Calculated properties

C$_8$H$_{11}$Cl$_2$NPtSe in P-1
functional: r2SCAN+rVV10
heat of formation: -0.18 eV per atom

IrSrGe in P6$_3$/mmc
functional: r2SCAN meta-GGA
color coordinate L*: 78
redness (a*): -2
CIELAB b* (+ yellow, − blue): 1
CIELAB chroma C*: 2

CrSbSe$_3$ in Pnma
functional: r2SCAN+rVV10 shifted to the HSE06 gap
refractive index along the a axis at 589 nm: 4.52
index of refraction for b-polarized light (589 nm): 4.71
c-axis refractive index at 589 nm: 4.48

Dy3InS6 in Pnnm
functional: r2SCAN meta-GGA
stiffness matrix element C$_{44}$: 42.9 GPa
stiffness matrix element C$_{55}$: 41.9 GPa
stiffness matrix element C$_{66}$: 40.0 GPa